Computed values

At the HSE06-D3(BJ)//r2SCAN+rVV10 level, the reaction O-H* + RuO4 → O-RuO3(OH)* on methylated a-SiO2 (SiOCH model) with 2.8 Si-CH3 and 1.4 OH per nm² (slab cell with a surface area of 1.45 nm²) (remark: r2SCAN+rVV10 missed its lab check on barriers; one patch of a glass that a learned potential made; the slab may have a lower form) shows a transition-state energy referenced to the reactants at infinite separation of 0.84 eV.